Crystal & Space group & System & Theory & Remark & ΔΦ relative to the clean surface [eV] \\
\hline
Cu (copper) & Fm$\bar{3}$m & solute element Mo at the (100)-oriented free surface, unreconstructed, with the step along [011], on the vicinal (9 -1 1) surface with terraces 11.4 Å wide, one Mo per 7.6 Å of step, with Mo as an adatom on the terrace & DFT (PBEsol) & converged only to about 0.04 eV & -0.50 \\
Ru & P63/mmc & solute Al on the (0001) surface, unreconstructed, with the A step (close-packed, with a square microfacet), on the vicinal (01-19) surface with terraces 10.5 Å wide on average, between A and B steps in turn, one Al per 8.1 Å of step, with Al in place of a top-layer Ru atom at the step's foot & DFT (PBEsol) & converged only to about 0.04 eV & -0.06 \\